Simulation summary

HfZr2Ta2Al2Si (space group Cmcm) by DFT-r2SCAN => V/N 18.6 Å^3/atom
monoclinic In2O4Sn (space group P2_1/c) by r2SCAN+rVV10 => magnetic moment 0.00 μB per atom
(310)-oriented tetragonal Fe4Nb4Si4Ta surface (space group I4/m) by DFT-r2SCAN => work function 4.25 eV
cubic Ge14Ir6Ni (space group Im-3m) by DFT-r2SCAN => formation energy -0.15 eV/atom
MgSb5 (space group C2/m) by r2SCAN+rVV10 => V/N 29.5 Å^3/atom
monoclinic AgCuPtS2 (space group P2) by r2SCAN+rVV10 => formation energy -0.29 eV/atom
orthorhombic BiF7Ga2O (space group Imm2) by DFT-r2SCAN => formation energy -2.61 eV/atom
monoclinic LuNiO2 (space group C2/m) by r2SCAN+U => largest atomic magnetic moment 0.95 Bohr magnetons, magnetisation μ_0M 0.00 T, energy of the lowest non-ferromagnetic order relative to the ferromagnetic state -4 meV per magnetic atom
monoclinic Fe6GaIn3MnO18Ti (space group Pc) by r2SCAN+U => elastic shear modulus 73 GPa, Young modulus 194 GPa
Ba3Ru2P4 (space group P-1) by DFT-r2SCAN => theoretical density 5.18 g/cm³, formation energy with respect to competing phases 46 meV per atom, cohesion energy 4.69 eV/atom, density of states at the Fermi level 0.26 per eV per atom
rhombohedral KO6RuSr3 (space group R-3c), double counting: following, bands: pbesol, kelvin: 600 by PBEsol+DMFT at 600 K, paramagnetic => PM-phase electronic gap within DMFT 1.2 eV, largest long-lived local moment of the paramagnet along a single axis from dynamical mean-field theory 2.39 Bohr magnetons, largest equal-time local moment along one axis in DMFT 2.70 Bohr magnetons
orthorhombic CrNdS3 (space group Pnma) by r2SCANh (remark: 4f levels left out) => E_g (r2SCANh) 1.11 eV, minimum direct gap minus fundamental gap from r2SCANh 0.00 eV
monoclinic C3Cr5Mg2 (space group Pm) by DFT-r2SCAN => magnetic moment 0.01 μB per atom
tetragonal CoPt2 (space group I4_1/amd) by DFT-r2SCAN => magnetisation μ_0M 0.77 T, abs(P(E_F)) 40 %, energy of the lowest non-ferromagnetic order relative to the ferromagnetic state 22 meV per magnetic atom
monoclinic Cr2GeTe3 (space group P2_1/m) by r2SCAN+rVV10 => formation energy -0.35 eV/atom
tetragonal PtSe4Y2 (space group P4/mmm) by r2SCAN+rVV10 => theoretical density 6.76 g/cm³, formation energy with respect to competing phases 197 meV per atom, cohesion energy 5.14 eV/atom, density of states at the Fermi level 0.11 per eV per atom
KCoO2 (space group P4/nmm) by DFT-HSE06 => calculated E_g^dir 3.24 eV, theoretical density 3.75 g/cm³ [experiment: density = 3.65 g/cm³ (tetragonal, powder, directly measured, not X-ray density)]
orthorhombic CuRh5Y6 (space group Cmmm) by DFT-r2SCAN => V/N 20.1 Å^3/atom
orthorhombic As4La2Sr3 (space group Pnma), non-spin-polarized by DFT-r2SCAN => formation energy -1.52 eV/atom
monoclinic Ag4Mg (space group P2_1/m) by r2SCAN+rVV10 => formation energy -0.10 eV/atom
orthorhombic H6LaY2 (space group Immm) by DFT-r2SCAN => formation energy -0.76 eV/atom
(105)-oriented tetragonal Ni2Pd3 surface (space group I4/mmm) by DFT-r2SCAN => work function 4.77 eV
B19 WIr (space group Pmma) by DFT-r2SCAN => elastic shear modulus 195 GPa, Young modulus 496 GPa
chalcopyrite ZnGeAs2 (space group I-42d) by DFT-HSE06 => calculated energy gap 1.12 eV [experiment: band gap = 1.15 eV]